Simulation summary

When the (11-20) surface plane of sodium tantalate (#161) (11.0 Å thick layer) is calculated with CHGNet 0.3.0 (machine-learned potential), the γ_surf is 0.84 J/m².